Compound & Space group & Method & Density of states within about 0.4 eV of the Fermi level [states/eV per atom] \\
\hline
Mo3S4Se2TaTe2 & P3m1 & optB88-vdW & 0.377 \\
MoNb3S5Se3 & P3m1 & DFT-r2SCAN & 0.535 \\